DFT-r2SCAN gives AlPtPr (Pnma) a DOS at the Fermi level (SOC included) of 0.59 per eV per atom.

r2SCAN+rVV10 predicts that InNaRb2Cl6 (Fm-3m) has an E_above_hull of 7 meV atom⁻¹, an energy of cohesion of 3.32 eV/atom and a ρ_calc of 3.13 g cm⁻³.